Computed values

GGA-PBEsol predicts that Zn4ZrSb2As2 (P4/mmm) (-1.5% biaxial strain in the (001) plane) has a strain perpendicular to the (001) plane of 0.867 %.
GGA-PBEsol gives GeSi5N8 (#82) ((001) biaxial strain, ε = +2%) a strain perpendicular to the (001) plane of -2.191 %.
GGA-PBEsol predicts that CdZnS2 (#115) ((001) biaxial strain, ε = +1.5%) has a strain perpendicular to the (001) plane of -2.015 %.
r²SCAN gives epsilon-titanium dihydride ((001) biaxial strain, ε = -0.8%) a strain perpendicular to the (001) plane of 1.127 %.
GGA-PBEsol predicts that CaPb2Zr3O9 (P4mm) (-1% biaxial strain in the (001) plane) has a strain perpendicular to the (001) plane of 1.316 %.
GGA-PBE predicts that Sr3HfRuO7 (#107) ((001) biaxial strain, ε = +1.6%) has a strain perpendicular to the (001) plane of -1.003 %.
GGA-PBEsol predicts that TaSF2 (#123) ((001) biaxial strain, ε = +2%) has a strain perpendicular to the (001) plane of -0.238 %.
GGA-PBEsol gives Cs2PbSnI6 (P4/m) (-3.6% biaxial strain in the (001) plane) a strain perpendicular to the (001) plane of 1.759 %.
GGA-PBE gives MoSi2-type HfPd2 ((001) biaxial strain, ε = +0.8%) a strain perpendicular to the (001) plane of -0.747 %.
GGA-PBEsol predicts that MgGa2GeN4 (#82) ((001) biaxial strain, ε = -0.75%) has a strain perpendicular to the (001) plane of 0.805 %.
GGA-PBEsol predicts that Tl2MnGeTe4 (#121) ((001) biaxial strain, ε = +1.2%) has a strain perpendicular to the (001) plane of -0.875 %.
r²SCAN gives HfV2H4 (#88) ((001) biaxial strain, ε = -1%) a strain perpendicular to the (001) plane of 1.156 %.
GGA-PBEsol predicts that InGa2As3 (#119) ((001) biaxial strain, ε = -1.6%) has a strain perpendicular to the (001) plane of 1.497 %.
GGA-PBEsol predicts that Sr2ZrTiO6 (#124) ((001) biaxial strain, ε = +1%) has a strain perpendicular to the (001) plane of -0.580 %.
GGA-PBE predicts that RuCoNi2Si8 (#99) ((001) biaxial strain, ε = +1%) has a strain perpendicular to the (001) plane of -1.222 %.
GGA-PBEsol gives gamma-Nb4N3 ((001) biaxial strain, ε = -3.6%) a strain perpendicular to the (001) plane of 1.642 %.
r²SCAN predicts that V2H (I41/amd) (-3% biaxial strain in the (001) plane) has a strain perpendicular to the (001) plane of 2.151 %.
GGA-PBE predicts that Li2PbNAs (P4/mmm) (-0.5% biaxial strain in the (001) plane) has a strain perpendicular to the (001) plane of 0.242 %.
GGA-PBEsol gives SbTe4 (#124) ((001) biaxial strain, ε = +0.8%) a strain perpendicular to the (001) plane of -0.768 %.
r²SCAN predicts that SrPd2As2 (#139) ((001) biaxial strain, ε = +2%) has a strain perpendicular to the (001) plane of -1.972 %.
GGA-PBEsol gives ThCr2Si2-type SrPd2Sb2 (#139) ((001) biaxial strain, ε = -0.75%) a strain perpendicular to the (001) plane of 0.818 %.
GGA-PBE predicts that HgInGaTe4 (I-4) (+2.25% biaxial strain in the (001) plane) has a strain perpendicular to the (001) plane of -2.452 %.
GGA-PBEsol gives PtCu3Al4 (#123) ((001) biaxial strain, ε = -1.5%) a strain perpendicular to the (001) plane of 2.260 %.
GGA-PBE gives Cu2InGaSe4 (I-4) (+1.5% biaxial strain in the (001) plane) a strain perpendicular to the (001) plane of -1.835 %.